Calculated properties

CaSb2F12, neutral F vacancy (site 1 of 6) in a sheet, 30-atom cell by HISS (remark: doubtful) => ionization energy 9.4 eV
HfZrS2Se2 (C2/m), sheet, 5 layers by r2SCAN+D3(BJ) => ionization energy 6.2 eV
potassium hexafluoroarsenate (KAsF6) (C2/m), (010) surface plane, 3.8 Å film by hybrid DFT (HSE06) => ionization energy 11.0 eV
BaScTe3 (C2/m), (110) surface, 11.0 Å film by DFT-PBEsol => ionization energy 4.1 eV